Computed values

Q: What does DFT (r2SCAN) give for Ru2SnGe in P4/mmm?
A: The elastic shear modulus is 54.1 GPa, the Young's modulus is 149 GPa, the transverse contraction ratio is 0.38, the ρ is 10.8 g/cm³, the inverse volume compressibility is 210 GPa and the universal anisotropy factor A_U is 2.0.